Simulation summary

crystal  symmetry  case  method  remark  result
beta-Ga2O3  C2/m  Bi on Ga's site, charge +1, spin 1/2, on the Ga site with 6 O at a mean 2.00 Å, about Cs symmetry, nucleus: O with 3 Ga at 1.89 to 2.12 Å and 1 Bi at 2.25 Å, 2.25 Å from the atom with the most spin, mean of 2 alike  PBEsol on HSE06 geometries  -  isotropic ¹⁷O hyperfine coupling a -40.9 MHz; axial ¹⁷O hyperfine coupling b (A∥ = a + 2b) -13.7 MHz; quadrupole coupling eQVzz/h of ¹⁷O -1.96 MHz; net spin on the atom (in its Voronoi cell) 0.086 electrons
interstitial oxygen in amorphous indium zinc oxide (In:Zn = 1:2)  -  -  HSE06  a learned potential made the glass; not checked against measurements; it may sooner change its charge at most sites; a lower hop is often missed  standard deviation over sites of the lowest single-hop barrier (charge 0, the O-O bond passes to another pair of O) 0.22 eV
tetragonal (P42/nmc) HfO2 with Nd on 6.25% of the cation sites and compensating vacancies on 1.56% of the O sites  -  clamped to the polar phase's (001) plane at -2% biaxial strain, in its own lowest orientation, one quasi-random Hf30Nd2O63 cell  HSE06 on r2SCAN+rVV10 geometries  the same calculation in r2SCAN+rVV10 missed its lab check; the tetragonal cell is distorted, and is tetragonal only on average  energy relative to the polar Pca21 film 27.6 meV per formula unit
amorphous multicomponent oxide with In, Ga and Zn cations in a mole ratio of 2:1:3  -  Zn atom (bonded to 4 O; 3.81 Å from the defect) at two interstitial H from a split H2 (charge 0; as one H on metal and a hydroxyl; the metals nearest to either H are Zn at 1.7 Å, Zn at 1.8 Å, Zn at 2.2 Å, In at 2.6 Å and In at 2.8 Å)  LAK on r2SCAN geometries  such values missed their lab check; a learned potential made the glass  quadrupole coupling C_Q of ⁶⁷Zn 23.7 MHz